At the DFT-r2SCAN level, AgAl$_2$Au$_5$ (space group Immm) shows an average interband dielectric loss factor ε″ over the 800–2500 nm band of 36. According to DFT-r2SCAN, AgSbV (space group P4/nmm) has an average interband dielectric loss factor ε″ over the 800–2500 nm band of 27. At the DFT-r2SCAN level, B$_2$InRu$_5$Zr$_2$ (space group P4/mbm) shows an average interband dielectric loss factor ε″ over the 800–2500 nm band of 27. According to DFT-r2SCAN, Ni$_3$RhSc$_2$ (space group R$\bar{3}$m) has an average interband dielectric loss factor ε″ over the 800–2500 nm band of 48.